Computed values

According to GW (G0W0 from r²SCAN), BiCdS2Br [C2/m] has a calculated minimum direct band gap of 2.72 eV, a quasi-particle pole strength at the valence band top of 0.76, a quasiparticle renormalization factor Z at the CBM of 0.80, a calculated energy gap including spin-orbit interaction of 2.30 eV and a calculated spin-orbit-corrected direct band-gap energy of 2.30 eV.

At the HSE06 level, GdHPo [P-6m2] shows a calculated minimum direct band gap of 2.15 eV and a calculated energy gap including spin-orbit interaction of 1.55 eV.

At the HSE06 level, K3Tl(SeO3)2 [P-3] shows a calculated minimum direct band gap of 4.58 eV, a calculated energy gap including spin-orbit interaction of 3.87 eV and a calculated spin-orbit-corrected direct band-gap energy of 4.08 eV.

At the HSE06 level, FrMgGaF6 [Imma] shows a calculated minimum direct band gap of 8.11 eV, a calculated energy gap including spin-orbit interaction of 7.93 eV and a calculated spin-orbit-corrected direct band-gap energy of 7.93 eV.